Simulation summary

* hexagonal NaScCdH₆ (P6̄): SevenNet-l3i5 (machine-learned potential) K0 45 GPa
* Ni2CuIn (P4/mmm): SevenNet-0 (machine-learned potential) K0 146 GPa